DFT results

Formula & System & Method & Remark & Result \\
\hline
Ti-substituted Pca2₁ Hf$_{0.25}$Zr$_{0.75}$O$_2$, 6.25% of cation sites & stress-free, one quasi-random Zr23Hf7Ti2O64 cell, single domain, axis 1 the long one and 3 along the polarization as counted from fluorite & HSE06 & not checked against measurements & piezoelectric charge coefficient (d33) -2.2 pm/V; piezoelectric charge coefficient (d31) -9.3 pm/V; piezoelectric charge coefficient (d32) -2.5 pm/V; piezoelectric charge coefficient (d15) -8.0 pm/V; piezoelectric charge coefficient (d24) 6.6 pm/V; piezoelectric strain coefficient d33,f of a laterally clamped film, along c -4.55 pm/V \\
polar orthorhombic (Pca21) ZrO2 with Mg on 6.25% of the cation sites and Ta on 12.5% of the cation sites & stress-free, one quasi-random Zr26Ta4Mg2O64 cell, single domain, axis 1 the long one and 3 along the polarization as counted from fluorite & HSE06 & not checked against measurements & piezoelectric charge coefficient (d33) -1.9 pm/V; piezoelectric charge coefficient (d31) -7.9 pm/V; piezoelectric charge coefficient (d32) -2.1 pm/V; piezoelectric charge coefficient (d15) -5.7 pm/V; piezoelectric charge coefficient (d24) 7.4 pm/V; piezoelectric strain coefficient d33,f of a laterally clamped film, along c -4.16 pm/V \\
polar Pca2₁ phase of Hf$_{0.5}$Zr$_{0.5}$O$_2$ with 3.12 cat.% Si and 3.12 cat.% Ce & stress-free, one quasi-random Hf15Zr15SiCeO64 cell, single domain, axis 1 the long one and 3 along the polarization as counted from fluorite & r2SCAN & not checked against measurements & piezoelectric charge coefficient (d33) -1.3 pm/V; piezoelectric charge coefficient (d31) -3.6 pm/V; piezoelectric charge coefficient (d32) -2.5 pm/V; piezoelectric charge coefficient (d15) -2.4 pm/V; piezoelectric charge coefficient (d24) 8.7 pm/V; piezoelectric strain coefficient d33,f of a laterally clamped film, along c -3.21 pm/V \\
wurtzite ZnO with In on 8.33% of the cation sites and compensating vacancies on 4.17% of the cation sites & stress-free, one quasi-random Zn42In4O48 cell, single domain & HSE06 & the same calculation in r2SCAN+rVV10 missed its lab check & piezoelectric charge coefficient (d33) 23.8 pm/V; piezoelectric charge coefficient (d31) -8.7 pm/V; piezoelectric charge coefficient (d15) -9.4 pm/V; piezoelectric strain coefficient d33,f of a laterally clamped film, along c 13.51 pm/V \\
polar Pca2₁ phase of HfO$_2$ with 12.5 cat.% Y and 6.25 cat.% W & stress-free, one quasi-random Hf26Y4W2O64 cell, single domain, axis 1 the long one and 3 along the polarization as counted from fluorite & PBEsol & not checked against measurements & piezoelectric charge coefficient (d33) -2.5 pm/V; piezoelectric charge coefficient (d31) -4.7 pm/V; piezoelectric charge coefficient (d32) -1.9 pm/V; piezoelectric charge coefficient (d15) -3.7 pm/V; piezoelectric charge coefficient (d24) 7.6 pm/V; piezoelectric strain coefficient d33,f of a laterally clamped film, along c -4.45 pm/V \\
wurtzite ZnO co-doped with Na (16.7% of cation sites) and In (16.7% of cation sites) & stress-free, one quasi-random Zn32Na8In8O48 cell, single domain & r2SCAN & the same calculation in r2SCAN+rVV10 missed its lab check; the gap is narrow, which makes responses unsure & piezoelectric charge coefficient (d33) 26.7 pm/V; piezoelectric charge coefficient (d31) -11.3 pm/V; piezoelectric charge coefficient (d15) -15.5 pm/V; piezoelectric strain coefficient d33,f of a laterally clamped film, along c 12.02 pm/V \\
Ho-substituted polar orthorhombic ZrO$_2$ with Ho on 18.8% of cation sites and 4.69% of the O sites vacant to compensate it & stress-free, one quasi-random Zr26Ho6O61 cell, single domain, axis 1 the long one and 3 along the polarization as counted from fluorite & r2SCAN & not checked against measurements; the polar phase is strongly distorted; a more distorted form of the stress-free polar phase is lower & piezoelectric charge coefficient (d33) -0.1 pm/V; piezoelectric charge coefficient (d31) 2.8 pm/V; piezoelectric charge coefficient (d32) -1.7 pm/V; piezoelectric charge coefficient (d15) 4.6 pm/V; piezoelectric charge coefficient (d24) 13.5 pm/V; piezoelectric strain coefficient d33,f of a laterally clamped film, along c 0.00 pm/V \\